ωB97M-V/SMD//B3LYP-D4 predicts that acid hydrolysis of the Si–N bond in the silicon nitride cluster model Si(NH₂)₂(OH)-NH₂ by H₃O⁺ in aqueous solution (3 additional explicit H₂O, etchant at 1 mol L⁻¹, associative reaction path) (remark: this method missed its lab check) has a ΔE_elec of the H-transfer transition state TS2 vs. separated reactants of -87.2 kJ mol⁻¹, a ΔE_elec of INT2 (adduct) vs. separated reactants of -86.5 kJ mol⁻¹, an E(TS3) − E(separated reactants) for the step with 2 H transfers of -78.1 kJ mol⁻¹ and a ΔE(IM3, adduct) relative to separated reactants of -171.7 kJ mol⁻¹.
r2SCAN+rVV10 gives 2H-WSe₂ (monolayer, free-standing), defect: OH₂_Se (remark: the same atoms are lower as another defect; not checked against measurements) a formation energy when neutral (from O2 gas, H2 gas and solid Se) of 0.06 eV.
HSE06 on r2SCAN geometries predicts that interstitial Mo in amorphous ZrSiO₄ (E_F = E_g/2 above the VBM) (remark: not checked against measurements; a learned potential made the glass; a higher charge may be more stable) has a ground-state charge state of 3 e.
HISS predicts that the point defect Cu_Al in α-Al₂O₃ (R-3c) (spin-polarized, total moment 1 μB at charge state +1 and 2 μB at charge state 0) (remark: the carrier changes its orbital on the way; from an extrapolated curve; such barriers missed their lab check, and real ones can be far lower) has a hole capture barrier E_b (classical, CCD, initial charge state q = 0) of 0.06 eV.
transition-state theory on RPBE predicts that a single gold adatom at a close-packed step of Ni(100) (remark: the same calculation in r2SCAN+rVV10 missed its lab check on barriers) has a hopping rate per path for step descent at 25 °C of 1700 s⁻¹, a hopping rate per path for step descent at 100 °C of 110000 s⁻¹, a hopping rate per path for step descent at 250 °C of 1.2e+07 s⁻¹ and a hopping rate per path for step descent at 400 °C of 1.7e+08 s⁻¹.
r2SCAN ΔSCF predicts that an O atom (neighbours Zn at 1.89 Å (which has 4 O), In at 2.07 Å (5 O), In at 2.14 Å (5 O), In at 2.34 Å (4 O); 2.79 Å from the defect) at an O vacancy (charge 0; the missing O was bonded to 3 In; nearest metals In at 1.5 Å, In at 1.9 Å, In at 2.7 Å, In at 2.8 Å and Zn at 2.9 Å) in a-InZnO (In:Zn = 5:1) (remark: not checked against measurements; a learned potential made the glass) has an O 1s BE shift vs. mean O BE of the defect-free film of 0.34 eV.
r2SCAN+rVV10 predicts that the reaction Zr* + 4 F* + 2 Hdmae(g) → Zr vacancy + ZrF2(dmae)2(g) + 2 HF(g) (dmae = 2-dimethylaminoethoxide) at a top Zr atom (originally bonded to 6 F; already out on the surface, 6.4 Å from its lattice site) on fluorinated m-ZrO₂(-111) with 18.0 F/nm² (on a reconstructed surface, cell area 1.33 nm²) (remark: this method missed its lab check on which materials etch; the surface has many rebuilt forms, and lower ones may exist; the surface is metastable, as it has a lower form) has an overall reaction energy, normalized per atom removed of 2.23 eV.
r2SCAN+rVV10//rev-vdW-DF2 gives the reaction Al(CH3)2Cl* → Al(CH3)2* + Cl* on Al-terminated γ-TiAl(110) precovered with 17.5 Al per nm² (simulation cell of 1.37 nm² in the surface plane) (remark: the same calculation in rev-vdW-DF2 missed its lab check on clean surfaces' barriers; an adsorbed state may be short-lived; the slab's lower magnetic state isn't used) an energy barrier for the surface reaction from the adsorbed initial state of 0.37 eV.